Computed values

| Compound | Symmetry | Method | Result |
|---|---|---|---|
| Y2Co7 | R-3m, No. 166 | r2SCAN | ρλ figure of merit along the worst transport axis 18.7 ×10⁻¹⁶ Ω m²; spin polarisation of the current 51 % |
| Ca4RhSn | C2/c, No. 15 | r2SCAN | ρλ figure of merit along the worst transport axis 76.4 ×10⁻¹⁶ Ω m² |
| Sr8RhZn2 | C2/m, No. 12 | r²SCAN+rVV10 | ρλ figure of merit along the worst transport axis 80.6 ×10⁻¹⁶ Ω m² |
| Ba2Cu2Si | R-3m, No. 166 | r²SCAN+rVV10 | ρλ figure of merit along the worst transport axis 80.8 ×10⁻¹⁶ Ω m² |
| Ba4PdP | P2/m, No. 10 | r²SCAN+rVV10 | ρλ figure of merit along the worst transport axis 197 ×10⁻¹⁶ Ω m² |
| Ca4AgZn | P4/mmm, No. 123 | r2SCAN | ρλ figure of merit along the worst transport axis 22.1 ×10⁻¹⁶ Ω m² |
| Y2NiP | P21/m | r2SCAN | ρλ figure of merit along the worst transport axis 214 ×10⁻¹⁶ Ω m² |
| BaSr2Ge | Cmcm, No. 63 | r2SCAN | ρλ figure of merit along the worst transport axis 259 ×10⁻¹⁶ Ω m²; spin polarisation of the current 5 % |
| Y3AlO | Cmcm, No. 63 | r2SCAN | ρλ figure of merit along the worst transport axis 237 ×10⁻¹⁶ Ω m² |
| Ba6IrO2 | C2/m, No. 12 | r²SCAN+rVV10 | ρλ figure of merit along the worst transport axis 425 ×10⁻¹⁶ Ω m² |
| Y4Pd2O | I4/mmm, No. 139 | r2SCAN | ρλ figure of merit along the worst transport axis 100 ×10⁻¹⁶ Ω m² |